Calculated properties

formula & space group & theory & density of states at the Fermi level [per eV per atom] \\
\hline
orthorhombic SrMg5Au3 & Cmcm, #63 & r2SCAN & 0.43 \\
tetragonal La5Ir3 & P4/ncc, #130 & r2SCAN & 0.82 \\
hexagonal Sc3Zr3RuTe2 & P-62m, #189 & r2SCAN & 0.45 \\
orthorhombic Sc8IrIn2 & Immm, #71 & r2SCAN & 0.67 \\
tetragonal Tm5Ir4Si10 & P4/mbm, #127 & r2SCAN & 0.34 \\
Pd6PtAg2 & C2/m & r2SCAN & 1.10 \\
monoclinic Pb6As2PI3 & C2/m, #12 & r2SCAN+rVV10 & 0.027 \\
monoclinic Ca3Cu3Ge & C2/m, #12 & r2SCAN & 0.45 \\
Ba7PtAu3 & Cm & r2SCAN & 0.74 \\
Sc3Zn2In4 & C2/m & r2SCAN & 0.48 \\
tetragonal HoCuAs2 & P4/nmm, #129 & r2SCAN & 0.19 \\
orthorhombic Ti3W2MoB4 & Amm2, #38 & r2SCAN & 0.32 \\
Hf3Zr2Ge4 & P21/c & r2SCAN & 0.55 \\
ScNiC & P42/mmc & r2SCAN & 0.40 \\
orthorhombic Na3Ba7Pt2 & Cmmm, #65 & r2SCAN & 0.69 \\
orthorhombic Ta3MnB7 & Cmcm, #63 & r2SCAN & 0.28 \\